crystal  space group  functional  result  experiment
x-Ca2SiO4  P21/c  DFT-HSE06  electronic contribution to the dielectric constant 2.66; refractive index 1.63; Δn 0.014; sub-bandgap reflectance 0.058; clamped-ion polarisability 8.46 Å³ per formula unit  Ca2SiO4 (larnite, P21/c): size of the birefringence 0.023 (at 589 nm); Ca2SiO4 (β (larnite), P21/c): refractive index 1.715 (at 589 nm)
LiBrO4·3H2O  P63mc  r2SCAN and r2SCAN+rVV10  electronic contribution to the dielectric constant 2.46; ε_ionic 2.94; refractive index 1.57; Δn 0.052; sub-bandgap reflectance 0.049; clamped-ion polarisability 10.7 Å³ per formula unit  -
EuI2  Pnma  r2SCAN+rVV10 and PBEsol+U  electronic contribution to the dielectric constant 4.31; ε_ionic 2.81; refractive index 2.08; Δn 0.052; sub-bandgap reflectance 0.122; clamped-ion polarisability 15.3 Å³ per formula unit  -
BaTeSe3  Pnma  r2SCAN and r2SCAN+rVV10  electronic contribution to the dielectric constant 8.04; refractive index 2.83; Δn 0.135; sub-bandgap reflectance 0.229; clamped-ion polarisability 26.1 Å³ per formula unit; highest polar LO phonon frequency 238 cm^-1  -